Simulation summary

## cubic La2O7Pt2 (space group Fd-3m)
DFT (PBE) results
volume: 13.6 Å^3/atom

## monoclinic CoIrSi2 (space group P21), +1% biaxial strain in the (001) plane, other dimensions held
DFT (PBEsol) results
mean NN distance: 2.366 Å
minimum first-shell distance around Co: 2.330 Å
distance from cobalt to the furthest atom in its first coordination sphere: 2.898 Å

## tetragonal Be2PtRu (space group P4/mmm), at 6 GPa
r2SCAN+rVV10 results
density of electronic states g(E) within roughly 0.2 eV on either side of the Fermi level: 0.554 states/eV per atom
mean carrier speed at the Fermi energy: 5.299 10⁵ m/s

## B2 LaMg, -3% biaxial strain in the (001) plane, other dimensions held
DFT (PBE) results
mean NN distance: 3.362 Å
minimum first-shell distance around Mg: 3.362 Å
distance from magnesium to the furthest atom in its first coordination sphere: 3.362 Å